Calculated properties

wurtzite aluminum nitride (P6₃mc), Hᵢ defect, q = -1 by PBEsol => distance from H to Al (the 3 nearest Al) 1.77 Å, stretching force constant between H and Al (the 3 nearest Al) 2.3 eV/Å², distance from H to N (the 3 nearest N) 2.26 Å, stretching force constant between H and N (the 3 nearest N) 2.7 eV/Å², distance from H to N (the 4th to 6th nearest N) 2.28 Å, stretching force constant between H and N (the 4th to 6th nearest N) 3.2 eV/Å²
corundum (alumina), Hᵢ defect, q = -1 by PBEsol => distance from H to Al (the 2 nearest Al) 1.67 Å, stretching force constant between H and Al (the 2 nearest Al) 4.6 eV/Å², distance from H to O (the 6 nearest O) 2.13 Å, stretching force constant between H and O (the 6 nearest O) 4.0 eV/Å²